Computed values

r²SCAN on r²SCAN+rVV10 geometries run on amorphous-phase Al₂O₃, reaction Al-O + NH3 → Al-NH2 + H-O of one molecule with one Al-O bond, for one 1.91 Å bond chosen as representative, with 5 O around the Al under attack and 4 Al around the leaving O, at 91°, 92° and 156° to the bond (remark: not checked against measurements; a learned potential made the glass; other bonds change too; the search is unsure in glasses with a metal; the starting state may be no true minimum) finished: energy of the molecule beside the bond before it reacts (relative to the free gas and the empty glass) = 1.00 eV
r2SCAN run on single-layer SnSe with the SnS-type structure, ε_biaxial = -1%, homogeneous +P to −P switching, clamped cell (remark: not checked against measurements) finished: switching barrier = 96.03 meV per 4-atom cell
ωB97M-V/SMD//B3LYP-D4 run on second intermediate in the aqueous cleavage of the Si-N bond of Si(OSiH3)(NH2)2-NHSiH3 (a cluster model of silicon oxynitride) by HF, 3 further explicit waters, etchant at 1 mol/L, associative path; at this point: adduct finished: Si-N Wiberg bond order (bond to the leaving group) = 0.62, intrinsic atomic orbital charge on the central Si = 1.79 e, intrinsic atomic orbital charge on the leaving N = -1.17 e, Si-F Wiberg bond order (new bond) = 0.47
r2SCAN run on zinc-blende Si₀.₅Ge₀.₅ in F4̄3m, hydrogen at an interstitial site neighboring oxygen at an interstitial site (Hᵢ–Oᵢ), an ordered alloy, charge +1, C1 symmetry, atom: the defect's O, with 1 H, 1 Si and 1 Ge as neighbours (remark: further local modes may be missing) finished: on-site force constant (stiffest axis, with all other atoms held) = 48.2 eV/Å², on-site force constant (middle axis, with all other atoms held) = 28.7 eV/Å², on-site force constant (softest axis, with all other atoms held) = 1.71 eV/Å²
r2SCAN run on amorphous In-Ga-Zn-O (In:Ga:Zn = 3:1:2), O atom (bonded to 2 In and 2 Zn at 1.95 to 2.30 Å), pristine, quenched model 3 (remark: such values missed their lab check; a learned potential made the glass; the sign means little, as η is near 1) finished: quadrupole coupling C_Q of ¹⁷O = 2.54 MHz, field-gradient asymmetry η = 0.90
r²SCAN on r²SCAN+rVV10 geometries run on β-Si3N4(0001) with 6.0 Si-H and 6.0 NH per nm², surface N atom (bonded to 3 Si; level with the surface's top heavy atom; one of 3 alike) finished: Bader charge of N (ground state) = -2.32 e, Bader charge of N (with the core hole, counting its charge) = -1.73 e
optB88-vdW run on Br₂/C54-TiSi₂(001), clean surface, coverage 0.64 per nm², reacted: split into 2 × Br (on Ti), 1 Br-Br bond opened (remark: the thin slab distorts; the surface is metastable, as it has a lower form) finished: shortest bond from adsorbate Br to surface Ti = 2.43 Å
r²SCAN+rVV10//rev-vdW-DF2 run on Al(CH₃)Br₂(ads) → Al(CH₃)Br(ads) + Br(ads) on Al-terminated Al₃Ti(110) (remark: this method puts whole depositions too far uphill) finished: reaction energy (each species adsorbed separately) = 0.13 eV
r²SCAN-D4//ωB97X-D3(BJ) run on RhH(CO)₃ + H₂ → RhH₃(CO)₃ (gas phase, oxidative addition) (remark: the same calculation in ωB97M-V missed its lab check on activation energies; a lower saddle may exist) finished: transition-state enthalpy at 298 K (relative to the separated reactants, singlet path, step 2 of 2) = -5.4 kJ/mol
r²SCAN on r²SCAN+rVV10 geometries run on a free-standing (100) film of 6 cation layers cut from antipolar orthorhombic (Pbca) HfO2, indexed on a 10.0 × 5.2 × 5.0 Å cell, with 2 HF taken up on each face per 26 Å² cell (remark: not checked against measurements) finished: surface energy (mean of both faces, relative to the crystal and free HF at 0 K) = -0.93 J/m², energy relative to the bulk monoclinic (P21/c) phase and free HF at 0 K = -208.8 meV per cation, energy of the crystal that it was cut from relative to the bulk monoclinic (P21/c) phase = 44.1 meV per cation, energy change from the bare film (per HF taken up, negative if favorable) = -2.492 eV
ωB97M-V//r²SCAN+rVV10 run on MgCp2 adsorbed on Si(100)-(2×1), with one NH2 and one H on each dimer, and every NH2 on the same side of the row, adsorbed as the whole molecule, 0.85 per square nanometre (remark: not checked against measurements; partly dissociated, with a bond stretched by over 18%) finished: adsorption energy (negative if bound) = -1.01 eV
HSE06 + transition-state theory with r²SCAN prefactors run on interstitial H in amorphous In-Ga-Zn oxide (In:Ga:Zn = 5:1:3), 168-atom sample no. 1 (remark: a learned potential made the glass; the activation energy is too high, to judge by measurements) finished: activation energy of the defect's diffusivity (charge +1, 100 to 400 °C) = 1.15 eV, log10 of the diffusivity's Arrhenius prefactor in cm²/s (charge +1, 100 to 400 °C) = -1.5
rev-vdW-DF2//r²SCAN+rVV10 run on amorphous Ta₂O₅ with 4.7 OH/nm², MoO2Cl2 adsorbed on a full inhibitor layer of ethanol (bound by EtOH + OH* → C2H5O* + H2O; 4.7 per nm²), less one molecule per cell,, 1.27 nm² periodic slab model (remark: not checked against measurements; one patch of a glass that a learned potential made; the slab has a lower form) finished: molecular adsorption energy (negative if bound) = -0.90 eV
rev-vdW-DF2 run on reaction RuO(EtCp)* → RuO* + (EtCp)* on Ru(0001) (remark: this method missed its lab check; DFT didn't follow the whole path) finished: activation barrier from the adsorbed reactant = 1.12 eV
LAK on r²SCAN geometries run on amorphous InGaO_x (In/Ga = 1/5), Ga atom (bonded to 4 O at 1.81 to 1.88 Å) (the lower in coupling of 2 such), pristine, quenched model 2 (remark: such values missed their lab check; a learned potential made the glass) finished: quadrupole coupling C_Q of ⁷¹Ga = -18.4 MHz
r2SCAN run on amorphous In-Ga-Zn-O (In:Ga:Zn = 1:3:6), Zn atom (with a share of the trapped electrons; neighbours O at 2.02, 2.05 and 2.12 Å; nearest metal Ga at 2.34 Å; 1.62 Å from the defect) at an O vacancy (charge 0; the missing O was bonded to 1 Ga and 2 Zn; nearest metals Ga at 1.5 Å, Zn at 1.6 Å, Zn at 2.6 Å, Ga at 2.9 Å and Zn at 3.7 Å) (remark: not checked against measurements; a learned potential made the glass; includes a lasting rearrangement of the glass; with the core hole its sign may differ) finished: initial-state Zn 1s binding-energy shift (relative to its element's mean in the defect-free film) = 0.53 eV, initial-state Zn 1s binding-energy shift (relative to the same atom without the defect) = -0.06 eV
HSE06 run on alpha-quartz SiO2 in P3221, N on O's site next to interstitial F, charge -1, spin 1/2, about C1 symmetry, nucleus: O with 2 Si at 1.61 to 1.62 Å, 2.8 Å from the atom with the most spin finished: isotropic ¹⁷O hyperfine coupling a = -3.49 MHz, axial ¹⁷O hyperfine coupling b (A∥ = a + 2b) = -3.24 MHz, quadrupole coupling eQVzz/h of ¹⁷O = -5.67 MHz, field-gradient asymmetry η = 0.17, net spin on the atom (in its Voronoi cell) = 0.015 electrons, net s spin on the atom (in its PAW sphere) = 0.001 electrons
PBEsol + Boltzmann transport with a constant mean free path run on Ni12 P7 Y2 in P6̄, r²SCAN geometry (remark: not checked against measurements) finished: transverse orbital magnetoresistance Δρ/ρ (averaged over three axes, with field times mean free path at 100 T nm) = 2.4 %, transverse orbital magnetoresistance Δρ/ρ (averaged over three axes, with field times mean free path at 1000 T nm) = 82 %, longitudinal orbital magnetoresistance Δρ/ρ (averaged over three axes, with field times mean free path at 100 T nm) = 1.1 %, longitudinal orbital magnetoresistance Δρ/ρ (averaged over three axes, with field times mean free path at 1000 T nm) = 22 %
LDA run on AgTaO₃ with the perovskite structure, fully relaxed, space group R3̄c, pseudocubic a ≤ b ≤ c, single-domain response at constant strain, 0 K (remark: the same calculation in r2SCAN+rVV10 missed its lab check; the soft mode is very sensitive to the pseudopotentials) finished: lowest principal static permittivity = 187, middle principal static permittivity = 202, highest principal static permittivity = 276
ωB97M-V//ωB97X-D3(BJ) run on gaseous SiCpH2⁺, cation of: (cyclopentadienyl)dihydridosilicon finished: ground-state spin multiplicity = 1
transition-state theory on rev-vdW-DF2//r²SCAN+rVV10 run on clean (110) surface of tungsten, MoCl5 adsorbed on a full inhibitor layer of benzaldehyde (bound by benzaldehyde → C7H5O* + ½ H2; 2.0 per nm²), surface cell area 1.48 nm², p = 10 Pa (remark: not checked against measurements; with estimated vibrations) finished: log10 of the equilibrium fractional coverage by the intact molecule, ignoring reactions (400 °C) = -1.8
B3LYP-D4/C-PCM run on intermediate in the aqueous cleavage of the Si-N bond of Si(NH2)3-N(CH3)2 (a cluster model of SiCN) by HF with H3O⁺, 3 further explicit waters, etchant at 1 mol/L, its parts already together, associative path; at this point: adduct finished: Si-N distance (bond to the leaving group) = 2.002 Å, Si-F distance (new bond) = 1.643 Å, angle between the new bond and the bond to the leaving group = 88 degrees
transition-state theory on ωB97M(2)//PBE0-D3(BJ) run on gas-phase reaction MoCpH(CO)3 + NH3 → MoH(NH2)(CO)3 + CpH (remark: not checked against measurements; the saddle lies below the separated products; the barrier from the reactants' complex may be much higher) finished: log10 of the rate per molecule in s⁻¹ under 100 Pa of the co-reactant (200 °C) = -22.0, log10 of the rate per molecule in s⁻¹ under 100 Pa of the co-reactant (300 °C) = -17.8, log10 of the rate per molecule in s⁻¹ under 100 Pa of the co-reactant (400 °C) = -14.9
HSE06 on r²SCAN+rVV10 geometries run on tetragonal (P42/nmc) ZrO2 with Zn on 3.12% of the cation sites and compensating vacancies on 1.56% of the O sites, stress-free, one quasi-random Zr31ZnO63 cell (remark: not checked against measurements) finished: computed band gap (counting any defect levels) = 5.56 eV